ordered Ga₀.₂₅Al₀.₇₅As₀.₅P₀.₂₅Sb₀.₂₅ (space group Pm, monoclinic), -0.5% biaxial strain in the (001) plane by DFT-r2SCAN (remark: without LO-TO splitting) → top optical phonon 411 cm⁻¹
RbLiGeF₆ (space group P312, trigonal), +2.4% shear strain between [0001] and [1-100] by DFT-PBEsol (remark: without LO-TO splitting) → top optical phonon 585 cm⁻¹